Computed values

At the ωB97M-V//r2SCAN+rVV10 level, a neutral Bi atom on P's site in H-covered GaP(001)-2×2 (one H on each dimer, 1.18 nm² cell) (remark: r2SCAN+rVV10 missed its lab check; includes a rearrangement of the surface) shows a segregation energy from the ninth atomic layer to the top atomic layer (a covered site) (negative if favourable) of -0.36 eV.